First-principles data

Crystal  Space group  Method  E_f [eV atom⁻¹]
Ti₂InAl  P4/mmm  LAK  -0.3